Calculated properties

hybrid DFT (HSE06) run on 3C-SiC, manganese incorporated on the silicon sublattice, lowest-energy configuration for each charge state (remark: not checked against measurements) finished: formation enthalpy change ΔH_f of the defect (q = +1, E_F = E_VBM) at -1.5% hydrostatic volumetric strain = 25 meV, formation enthalpy change ΔH_f of the defect (q = +1, E_F = E_VBM) at +1.5% hydrostatic volumetric strain = -27 meV, formation energy relative to the unstrained crystal at -2% biaxial strain in the (001) plane, most stable orientation, defect charge +1, Fermi energy at the valence band edge = 114 meV, formation energy relative to the unstrained crystal at +2% biaxial strain in the (001) plane, most stable orientation, defect charge +1, Fermi energy at the valence band edge = 87 meV, strain-induced shift in formation energy for the lowest-energy defect orientation, uniaxial stress along [110], -1% strain, q = +1, E_F = E_VBM = 78 meV, strain-induced shift in formation energy for the lowest-energy defect orientation, uniaxial stress along [110], +1% strain, q = +1, E_F = E_VBM = 25 meV
hybrid DFT (HSE06) run on monoclinic HfO2 (P21/c), fluorine–silicon defect pair (F_O–Si_Hf), lowest-energy configuration for each charge state (remark: not checked against measurements) finished: formation enthalpy change ΔH_f of the defect (q = -1, E_F = E_VBM) at -1.5% hydrostatic volumetric strain = 175 meV, formation enthalpy change ΔH_f of the defect (q = -1, E_F = E_VBM) at +1.5% hydrostatic volumetric strain = -159 meV, change in defect formation energy at -2% biaxial strain in the (001) plane for charge state -1, with the Fermi level at the VBM = 124 meV, change in defect formation energy at +2% biaxial strain in the (001) plane for charge state -1, with the Fermi level at the VBM = -273 meV, change in defect formation energy at -1% strain under uniaxial stress along [100], charge state -1, Fermi level at the VBM = 106 meV, change in defect formation energy at +1% strain under uniaxial stress along [100], charge state -1, Fermi level at the VBM = -113 meV